Simulation summary

We ran DFT-HSE06 on the neutral oxygen vacancy (site 2 of 4) in LaNaO₆Ti₂ [Pmn2₁] (simulation box of 40 atoms) and found that its computed largest Eg near the Fermi energy is 2.807 eV, its computed ε(lowest unoccupied) − ε(highest occupied) is 0.000 eV and its max. atomic spin moment ms is 0.148 Bohr magnetons. When the (101) surface of Ba4SrZn5 [P4/mmm] (11.6 Å film) is calculated with DFT (LDA) (remark: doubtful), the mean density of states in a window of roughly ±0.2 eV centred on EF is 0.763 states/eV per atom. We ran r2SCANh on O substituting for Cl in Rb2AgCuBr4Cl2 [I4/mmm] (1 in 8) and found that its max. atomic spin moment ms is 0.219 Bohr magnetons. When the (1 0 1) surface of AuIn₂Sc₃ [P4/mmm] (12.7-Å-thick slab) is calculated with DFT-r2SCAN, the average nearest-neighbor distance is 2.912 Å, the distance between the top and bottom atomic planes of the slab is 11.89 Å and the minimum interatomic distance is 2.727 Å. When SnGe3STe2Se [P1] is calculated with AM05 (remark: doubtful: the cell and its end members may not have kept one structure), the excess enthalpy over a mechanical mixture of Pm SnGe₃STe₃ and Pm SnGe₃SSe₃ is -3.170 meV/atom. We ran DFT-HSE06 on a (010) film of AuAg4Sn (about 9 Å thick (on the ordered crystal's own axes), with Sb for the outermost Sn) and found that its work function φ is 4.38 eV. We ran DFT-r2SCAN on the neutral nitrogen vacancy (site 2 of 7) in InN₇Sc₅Y [R3m] (relative to the pure elements, supercell of 42 atoms) and found that its E_f is 4.07 eV. We ran DFT-HSE06 on the (0 0 1) surface of La₅RuTe₄ [I4/m] (6.4-Å-thick slab) and found that its mean density of states in a window of roughly ±0.2 eV centred on EF is 0.582 states/eV per atom. We ran PET-OMat-S (machine-learned potential) on the (1 0 0) surface of CuMg₂Sc [I4/mmm] (11.1-Å-thick slab) and found that its γ_surf is 0.98 J/m². We ran N12-SX on the (0 1 0) surface of AlInTe₃ [Cc] (19.3-Å-thick slab) and found that its CBM depth below vacuum is 3.82 eV. When strontium on the barium site in double perovskite Ba₂InO₆Ta (substituted fraction x = 1/8) is calculated with DFT-HSE06, the substitution energy E_sub is 0.22 eV. When the neutral cadmium vacancy (site 3 of 6) in Cd₆Se₃Te₄Zn [P1] (relative to the pure elements, supercell of 28 atoms) is calculated with DFT-HSE06 (remark: doubtful: it includes the strain energy of another functional's geometry), the E_f is 4.00 eV. We ran optPBE-vdW on selenium on the tellurium site (4-fold site) in BTe₄Zr₄ [C2/m] (substituted fraction x = 1/12) (remark: doubtful: it includes the strain energy of another functional's geometry) and found that its substitution energy E_sub is -0.77 eV. When cadmium on the silver site in Ag₃CrSe₄ [P-43m] (substituted fraction x = 1/12) is calculated with DFT-HSE06, the total spin magnetic moment of the cell is 5.554 Bohr magnetons and the max. atomic spin moment ms is 2.618 Bohr magnetons. We ran PET-OMat-S (machine-learned potential) on NiRu₂V [P4/mmm] and found that its atomic volume is 12.8 Å3/atom. In the lab, bulk La2Se3 (I-43d) shows a band gap of 2.3 eV. When the (1 0 0) surface of La₂Se₃ [P2₁/m] (8.2-Å-thick slab) is calculated with HISS, the computed E_gap is 2.38 eV.